formula	case	method	remark	ΔE$_B$(Zn 1s, initial state) with respect to the pristine-film Zn average [eV]	initial-state contribution to the Zn 1s binding energy shift, referenced to the same atom with no defect present [eV]
InGaZnO$_4$ in the amorphous state	Zn atom (neighbours O at 1.99, 1.99 and 2.00 Å; H at 1.59 Å; nearest metal Zn at 2.69 Å; 1.59 Å from the defect) at an O vacancy holding two H (charge 0; as two H on metals; the missing O was bonded to 1 Ga and 3 Zn; nearest metals Zn at 1.7 Å, Zn at 1.9 Å, Zn at 2.5 Å, Ga at 3.1 Å and In at 3.4 Å)	DFT-r2SCAN	not checked against measurements; a learned potential made the glass; with the core hole its sign may differ	0.66	0.47